Calculations on Mo in an interstitial position (Mo_{i}) in Ge4Se3S in P-1, no. 2 (an ordered alloy, in the growth that favours it most, with chemical potentials relative to the elements of -1.78 eV for Mo) with r2SCAN+rVV10 with HSE06 band edges (remark: a lower state may be missing; not checked against measurements) yield an E_form at the VBM (q = +3) of 2.43 eV, an E_form at the VBM (q = +2) of 2.89 eV, an E_form at the VBM (q = +1) of 3.61 eV, an E_form at the VBM (q = 0) of 4.08 eV, an E_form at the VBM (q = -1) of 5.14 eV and an E_form at the VBM (q = -2) of 6.14 eV.
With HSE06 ΔSCF on r2SCAN+rVV10 geometries, we obtain for a surface O atom (bonded to 2 La, and to Ta of the adsorbate; 0.2 Å above the adsorbate-free surface's top heavy atom) beside the adsorbed product of the step O-H* + TaCl5 → O-TaCl4* + HCl on hydroxylated hexagonal La2O3(0001) with a surface OH concentration of 10.0 × 10¹⁴ cm⁻² (coverage 0.83 per nm²) (remark: its lab check passed, but had no case like this; one of several forms of this termination; the surface is metastable, as it has a lower form; the product may have lower forms; a little less sure, as it converged slowly) an O 1s binding energy (referenced to the vacuum level of the adsorbate-free surface, calibrated to one measured line) of 535.73 eV.
Calculations on a Si atom (bonded to 1 H at 1.47 Å, 2 O at 1.64 to 1.68 Å and 1 N at 1.76 Å; bonded to the added H; 1.7 Å into the amorphous Si4O5N2 from the interface) at an O vacancy with added H (charge 0; spin moment 1 μB; 0.3 Å into the amorphous Si4O5N2 from the interface) in a stack of Si4O5N2-on-silicon system with (001) substrate orientation with HSE06 ΔSCF (remark: atoms' shifts narrowly missed their lab check; one small model of the interface; the mean of any spin-split line; the frozen core made Si's shifts 12% too large in test molecules; includes this model's interface dipole) yield a binding-energy shift of the Si 2p photoemission line from its mean position in the defect-free Si interior of 3.32 eV.
Calculations on one impact of a neutral 50 eV Ar atom on bare amorphous Al2O3 (incident along the normal, aimed at a point 0.1 Å from the highest Al atom, on a line that passes 0.10 Å from Al 0.5 Å below the top and 1.69 Å from O at the top, slab at 0 K, depths below the host's highest atom, negative above it) with r2SCAN molecular dynamics (remark: one trajectory, not a mean; a learned potential made the glass) yield a nearest-neighbor distance of the projectile at t = 0.8 fs of 3.77 Å, a nearest-neighbor distance of the projectile at t = 5 fs of 3.20 Å, a nearest-neighbor distance of the projectile at t = 9.2 fs of 2.56 Å, a nearest-neighbor distance of the projectile at t = 13.4 fs of 1.92 Å, a nearest-neighbor distance of the projectile at t = 18.6 fs of 1.33 Å and a nearest-neighbor distance of the projectile at t = 19.5 fs of 1.33 Å.
Calculations on a missing Ga atom next to S at the O position (VGa–SO) in monoclinic Ga2O3 (in its lowest form at each charge) with DFT (r2SCAN) (remark: not checked against measurements) yield a minimum eigenvalue of the elastic dipole tensor P(q = -3), electron chemical potential at the VBM (positive for a defect that expands the host) of -3.5 eV, a middle eigenvalue of the elastic dipole tensor, charge state -3, EF at the valence band maximum (positive for lattice expansion) of 11.9 eV and a highest elastic dipole principal value for the defect with charge -3, Fermi level at the top of the valence band (expansion positive) of 19.6 eV.
With DFT (r2SCAN), we obtain for an O atom (bonded to 3 In and 1 Ga; 3.66 Å from the defect) at an O vacancy holding two H (charge 0; as two H on metals; the missing O was bonded to 3 Ga; nearest metals Ga at 1.9 Å, Ga at 2.3 Å, Ga at 2.4 Å, Ga at 2.9 Å and Ga at 3.0 Å) in amorphous In-Ga oxide (In:Ga = 1:2) (remark: not checked against measurements; a learned potential made the glass; with the core hole its sign may differ) an initial-state ΔBE(O 1s) vs. the O mean in the defect-free film of -0.04 eV and an initial-state oxygen 1s core-electron binding energy minus that of the same atom without the defect of -0.08 eV.
With PBE0-D3(BJ)//ωB97X-D3(BJ), we obtain for the protolytic cleavage of a ligand from MoF5 by CH3CH(CH3)OH yielding Mo(CH3CH(CH3)O)F4 and HF in the gas phase (remark: the same calculation in ωB97M-V missed its lab check on transition metals' reaction enthalpies) a ΔrH(298 K) of -38.1 kJ/mol.
With DFT (r2SCAN), we obtain for Zn at the Mo(110)/TiN(001) coincidence interface (one solute atom per 0.84 nm², matched at 12:10 surface cells, rotated by 26.2°, TiN strained by -1.9% and -4.1%) (remark: this method missed its lab check; an idealized interface, with no sites tried inside the TiN; the fracture surfaces are metastable) a solute-induced change in the work of separation per solute atom in the Rice-Wang model, solute on the TiN side after fracture (negative = embrittling) of 1.38 eV and a shift in the work of separation per unit interface area due to segregation, for cleavage leaving the solute on TiN of 0.26 J/m^2.
Calculations on interstitial Na diffusion in HfB2 in P6/mmm, no. 191 with DFT (r2SCAN) yield a net Bader charge of the Na atom in the transition state of 0.66 e, a transition-state sodium magnetic moment of 0 μ_B, a relaxation volume ΔV_rel at the transition state of 18.3 Å3, a shortest Na–Hf separation in the transition-state geometry of 2.04 Å and a shortest Na–B separation in the transition-state geometry of 2.15 Å.
With HISS, we obtain for an As dangling bond backed by one As atom, one Ga atom and one In atom near the Al2O3 interface with the As-terminated (001) face of In0.5Ga0.5As (1.3 Å into the In0.5Ga0.5As from interface 1, the upper As-terminated (001) face of In0.5Ga0.5As against Al2O3, total charge -1, reaction: As-H → bare As + H in a nearby bond) (remark: one path at one site in one model; the bonds that change differ from those named; an end point may not be fully relaxed; may include a change elsewhere in the stack; more than one step, with one saddle converged; the path dips below its end; not checked against measurements) a backward barrier of 0.62 eV.
With LAK ΔSCF on r2SCAN geometries, we obtain for an O atom (neighbours Ga at 1.81 Å (which has 4 O), Ga at 2.01 Å (6 O), In at 2.22 Å (3 O); 3.68 Å from the defect) at an O vacancy holding one H (charge -1; as H on metal; the missing O was bonded to 1 In and 2 Ga; nearest metals Ga at 1.6 Å, Ga at 2.0 Å, In at 2.2 Å, Ga at 3.3 Å and Ga at 3.3 Å) in amorphous ternary oxide containing indium and gallium in a mole ratio of 1 to 5 (remark: not checked against measurements; a learned potential made the glass; metals trap two of the electrons, and in HSE06 such forms are almost never as stable as charge +1; without the cell's charged background, about 0.2 eV higher per unit of positive charge) an O 1s core-level shift (CLS) from the mean O binding energy in the pristine film of -0.75 eV.
With ωB97X-D3(BJ), we obtain for the gas-phase ligand exchange Cu(P(CH3)3)Cp + AlCl3 → Cu(P(CH3)3)Cl + AlCpCl2 a distance between the newly bonded Cu and Cl atoms in the first product of 2.11 Å, a Mayer bond order between the newly bonded Cu and Cl atoms in the first product of 0.97, a Hirshfeld charge of Cu in the first product of 0.21 e, an Al-C distance (new bond, second product) of 2.19 Å, a MBO(Al–C) for the new bond in the second product of 2.18 and a partial atomic charge of aluminum in the second product (Hirshfeld method) of 0.46 e.
With HSE06 at r2SCAN's lattice, we obtain for N at the O position next to C at the O position (NO–CO) in monoclinic ZrO2 (charge +1, at a 3-fold site of O, C1 symmetry, local vibrational mode: the only one, mainly a stretch of N-C) (remark: its lab check passed, but had no case like this) a mode frequency (harmonic) of 1550 cm^-1.
With RPBE//r2SCAN+rVV10, we obtain for the reaction NH2(surface) + HF(g) → F(surface) + NH3(g) on reconstructed SiO2 (α-cristobalite) (101) with NH2, after replacing 2.5 NH2 per nm² by F (1.63 nm² cell) (remark: not checked against measurements; the surface is metastable, as it has a lower form) a mean ΔE_rxn from zero up to this coverage of -0.93 eV and an average reaction energy from 1.2 per nm² to this coverage of -0.89 eV.
With RPBE//r2SCAN+rVV10, we obtain for the etch step *Pd + *Br → PdBr(g) (the Pd is an adatom, and takes Br from the terrace) on Pd(111) with 1.0 Br per nm² on its terrace (1.05 nm² cell) (remark: not checked against measurements; its electronic state is in doubt) a ΔEr for forming the adsorbed products, before they desorb of 0.03 eV.
With ωB97M-V/SMD//B3LYP-D4, we obtain for oxidation of the Si-Si bond of Si(SiH3)3-SiH3 (Si cluster model) by H2O2(aq) with F⁻(aq) (3 further explicit waters, etchant at 1 mol/L, its parts already together, an alternative to the lowest path found, multistep oxidation) (remark: this method missed its lab check) an effective activation Gibbs energy at 25 °C (maximum rise above the lowest preceding minimum, reactants included) of 97.8 kJ/mol.
With harmonic transition-state theory on RPBE//rev-vdW-DF2, we obtain for the reaction Ti(N(CH3)2)2Cl2* + H* → Ti(N(CH3)2)Cl2* + HN(CH3)2* on Al-terminated γ-TiAl(110) precovered with 6.6 H per nm² (1.37 nm² cell) (remark: the layer rearranges into a lower form than its reference; the layer has a lower arrangement that the search missed; the barrier may be too low, as DFT didn't follow the whole path; DFT didn't follow the whole path; may be too fast, as any rise to the separated fragments isn't counted) a lg(kf/s⁻¹) at 200 °C, site-normalised, unit coverages of -4.8, a lg(kf/s⁻¹) at 300 °C, site-normalised, unit coverages of -1.5 and a lg(kf/s⁻¹) at 400 °C, site-normalised, unit coverages of 0.8.
With DFT (r2SCAN), we obtain for F in an interstitial position (F_{i}) in Zn4SeS3 in P-43m, no. 215 (an ordered alloy) a dNN(F–Zn) at q = +1 of 1.99 Å.
With PBE0-D3(BJ)//ωB97X-D3(BJ), we obtain for the gas-phase reaction e + Cr(CO)5(NH3) → NH3⁺ + Cr(CO)5 + 2e (remark: not checked against measurements) a thermodynamic threshold energy at 0 K of 11.25 eV.
Calculations on W at the Ga position (WGa) in InGaZnO4 in P2/m, no. 10 (Ga and Zn ordered in rows, charge +2, spin 1/2, about Cs symmetry, nucleus: O with 1 W at 1.86 Å and 2 Zn at 2.06 Å, 1.86 Å from the atom with the most spin) with hybrid DFT (HSE06) (remark: sensitive to the k-mesh) yield a l = 1 component of the spin population in the atom's PAW sphere of 0.037 electrons.
With HISS, we obtain for a near-interface Si dangling bond with one Ge and two Si back-bonds under HfO2/SiO2 on Si-strained Si0.75Ge0.25(001) (0.4 Å into the Si0.75Ge0.25 from interface 1, the upper (001) face of Si0.75Ge0.25 against SiO2, total charge 0, reaction: Si-H + HF → Si-F + H2) (remark: one path at one site in one model; the molecule starts bonded to another atom; not checked against measurements) a forward reaction barrier of 2.48 eV and a reaction energy, ΔE of -0.20 eV.
With RPBE on r2SCAN geometries, we obtain for vacancy-assisted Ni migration in TiSi in Pnma, no. 62 (on Ti's site, paired with a vacancy of Ti, axes b < c < a) (remark: the same calculation in r2SCAN missed its lab check) a diffusion activation energy at constant vacancy concentration of 2.67 eV.
Calculations on In at the Ti position (InTi) in RuTi in Pm-3m, no. 221 (rich limits set by the pure elements or spontaneous vacancies, ignoring other compounds) with optB86b-vdW on r2SCAN geometries (remark: not checked against measurements) yield an In impurity formation energy in the Ru-rich limit, referenced to bulk In of -0.21 eV and an In impurity formation energy in the Ti-rich limit, referenced to bulk In of 1.32 eV.
Calculations on an O atom (bonded to 1 In and 2 Ga at 1.82 to 2.22 Å) in amorphous In-Ga-Zn-O (In:Ga:Zn = 1:4:1) (defect-free, quenched sample 4) with HSE06 on r2SCAN geometries (remark: such values missed their lab check; a learned potential made the glass) yield a NQCC C_Q for ¹⁷O of 4.48 MHz.
With DFT (r2SCAN), we obtain for Cu on Zn's site at the perfect screw dislocation in ZnSe in F-43m, no. 216 (Burgers vector 1/2⟨110⟩, line along ⟨110⟩, lowest core structure found, one defect per 16.0 Å of line) (remark: not checked against measurements) an ε(0/-1) − E_VBM,bulk at the core of 0.66 eV and a bulk defect level (0/-1) above Ev of 0.48 eV.
With DFT (PBEsol), we obtain for a single Mg_ad on TiN(111) + 1 ML O (adlayer at the next N lattice positions) (unreacted with the surface) (remark: the same calculation in r2SCAN+rVV10 missed its lab check; an idealized termination) an energy required to remove the adatom from the surface to vacuum as a free atom of 2.63 eV.
Calculations on the reaction Mo((CH3)3CN)2(N(CH3)2)2* → Mo((CH3)3CN)2(CH3NCH2)(N(CH3)2)* + H* on Si-terminated tetragonal MoSi2(112) precovered with 4.8 CH3 per nm² (1.65 nm² cell) with harmonic transition-state theory on RPBE//rev-vdW-DF2 (remark: the barrier may be too high, as the path starts above the reactants' lowest state; the surface itself rearranges; the layer rearranges into a higher form than its reference, and a lower one may exist; may be too fast, as any rise to the separated fragments isn't counted; the reactant is unbound in this method, so this means little) yield a log10 of the rate constant of the forward reaction in s⁻¹ at 200 °C of -17.5, a log10 of the rate constant of the forward reaction in s⁻¹ at 300 °C of -12.4 and a log10 of the rate constant of the forward reaction in s⁻¹ at 400 °C of -8.8.
Calculations on H in an interstitial position next to Mn at the Ga position (H_{i}–Mn_{Ga}) in GaN (charge 0, spin 5/2, about C3v symmetry, nucleus: Ga with 4 N at 1.94 to 1.99 Å, 4.46 Å from the atom with the most spin) with hybrid DFT (HSE06) (remark: the isotropic part lacks core polarization) yield a ⁶⁹Ga A-tensor eigenvalue of least magnitude of 15.3 MHz, an intermediate-magnitude principal value of the ⁶⁹Ga hyperfine tensor of 15.3 MHz and a gallium-69 hyperfine parameter along the principal axis of strongest coupling of 18.9 MHz.
Calculations on the gas-phase silylation Cu(acac)2 + SiH2Cl2 → Cu(SiHCl2)(acac) + Hacac (Hacac: acetylacetone (enol), acac: acetylacetonate) with PBE0-D3(BJ)//ωB97X-D3(BJ) (remark: not checked against measurements) yield a ΔrH(298 K) of 98.2 kJ/mol.
Calculations on Sb on N's site in wurtzite AlN in P63mc (charge -1, spin 1/2, about Cs symmetry, nucleus: N with 4 Al at 1.86 to 1.92 Å, 1.92 Å from the atom with the most spin, mean of 2 alike) with DD-PBE0 on HSE06 geometries yield a ¹⁴N Fermi contact hyperfine constant of 36.9 MHz, an axial part b of the ¹⁴N hyperfine interaction (A∥ = a_iso + 2b) of 2.21 MHz, an e²Qq/h (¹⁴N) of -1.04 MHz and a local spin population from Voronoi analysis of 0.057 electrons.
Calculations on Ti at the Si position next to Be at the Si position (TiSi–BeSi) in 4H-SiC in P6_3mc, no. 186 (4H polytype, charge 0, spin 1, on the hexagonal site of Si and the quasi-cubic site of Si, about Cs symmetry, nucleus: Ti with 4 C at 1.99 to 2.06 Å, part of the defect, 4.33 Å from the atom with the most spin) with DD-PBE0 on HSE06 geometries (remark: transition-metal guests' couplings missed their lab check; the orbital term is left out, and may be large) yield a ⁴⁷Ti anisotropic hyperfine coupling b (A∥ = a + 2b) of -1.89 MHz.
With hybrid DFT (HSE06), we obtain for interstitial Sb in alpha-quartz GeO2 in P3121 (in the lowest form on its migration path) (remark: a rival form or path lies close; not checked against measurements) a minimum eigenvalue of the elastic dipole tensor P(q = +3), electron chemical potential at the VBM (positive for a defect that expands the host) of -1.0 eV, a middle eigenvalue of the elastic dipole tensor, charge state +3, EF at the valence band maximum (positive for lattice expansion) of 2.6 eV and a highest elastic dipole principal value for the defect with charge +3, Fermi level at the top of the valence band (expansion positive) of 9.8 eV.